Computed values

| crystal | space group | theory | result |
|---|---|---|---|
| Ca3Ni4Zn2 | C2/m | r2SCAN | ε″ (interband, 3 eV) 8.8; ε″ (interband, 5 eV) 3.1 |
| Y2ZnIn3 | Pmm2 | r2SCAN | ε″ (interband, 0.5 eV) 32; ε″ (interband, 0.75 eV) 26; ε″ (interband, 1 eV) 23; ε″ (interband, 1.25 eV) 21; ε″ (interband, 1.5 eV) 20; ε″ (interband, 2 eV) 24 |
| La2PtCu5 | Cmcm | r2SCAN | ε″ (interband, 3 eV) 13; ε″ (interband, 5 eV) 6.1 |
| LaPtCu4 | F-43m | r2SCAN | ε″ (interband, 3 eV) 13; ε″ (interband, 5 eV) 11 |
| Zr3IrPd2 | Cmmm | r2SCAN | ε″ (interband, 0.5 eV) 87; ε″ (interband, 0.75 eV) 64; ε″ (interband, 1 eV) 46; ε″ (interband, 1.25 eV) 34; ε″ (interband, 1.5 eV) 22; ε″ (interband, 2 eV) 12 |
| Ti2Mo6Al | C2/m | r2SCAN | ε″ (interband, 0.5 eV) 117; ε″ (interband, 0.75 eV) 93; ε″ (interband, 1 eV) 67; ε″ (interband, 1.25 eV) 52; ε″ (interband, 1.5 eV) 38; ε″ (interband, 2 eV) 32 |
| TaNi4Ag | F-43m | r2SCAN | ε″ (interband, 3 eV) 19; ε″ (interband, 5 eV) 8.3 |
| TaNb2Pd | Cmmm | r2SCAN | ε″ (interband, 0.5 eV) 70; ε″ (interband, 0.75 eV) 67; ε″ (interband, 1 eV) 58; ε″ (interband, 1.25 eV) 46; ε″ (interband, 1.5 eV) 37; ε″ (interband, 2 eV) 28 |